Computed values

At the DFT-r2SCAN level, La5MgIr3O16 in P-1 shows a gap slope with pressure of -4.6 meV/GPa, a calculated gap slope with log volume of 0.69 eV, a calculated least direct gap slope with log volume of -0.29 eV, a log moment slope with log volume of 0.29 and a hydrostatic bulk modulus of 151 GPa.
At the DFT-r2SCAN level, chalcopyrite BeGeN2 shows an electron mass (in the ab plane) of 0.42 m_e and an electron mass (along c) of 0.32 m_e.
At the DFT-r2SCAN level, MgPdAgGa in F-43m shows a states at the Fermi level of 0.29 per eV per atom.
According to DFT-r2SCAN, MnPd6Au in P4/mmm has a log moment slope with log volume of 0.36 and a hydrostatic bulk modulus of 168 GPa.
According to DFT-HSE06, A-site-ordered perovskite SrCu3Sn4O12 has a calculated band gap of 3.08 eV.
At the DFT-r2SCAN level, V3Cr2Au in P4/mmm shows a calculated band gap of 0.00 eV.
At the r²SCAN+rVV10 level, TbPSe4 in P-1 shows a hole mass (at 4° from the normal to the ac plane) of 0.91 m_e, a hole mass (at 12° from c) of 1.8 m_e and a hole mass (at 12° from the normal to the bc plane) of 4.8 m_e.
According to DFT-r2SCAN, Ta2Ni2Rh in P4/mbm has an absorption of a small sphere in water (400 to 700 nm) of 8.5 μm²/μm³ and an absorption of a small sphere in water (700 to 1350 nm) of 4.1 μm²/μm³.
According to DFT-r2SCAN, Sc3Ni2CuZn3 in P-62m has a width of hyperbolic range of 0.00 eV and a mean interband ε2 from 800 to 2500 nm of 40.
According to r²SCAN + spin-orbit coupling, HfMnSi in Pnma has a magnetic anisotropy constant of 1.46 MJ/m³ and a magnetic anisotropy energy of 0.43 meV per magnetic atom.
At the r²SCAN+rVV10 level, C26H48N2O4 in P-1 shows a distance to the next valence band of 0.02 eV.
At the DFT-r2SCAN level, HfRhIrAl in I-4m2 shows a nearest neighbours (Hf–Ir) of 2.73 Å, a nearest neighbours (Hf–Rh) of 2.73 Å and a nearest neighbours (Rh–Al) of 2.73 Å.